Computed values

1. Sr₂Ni₅Zn₁₂ (R3̄m), compare: elements: RPBE GGA-RPBE energy gap 0.00 eV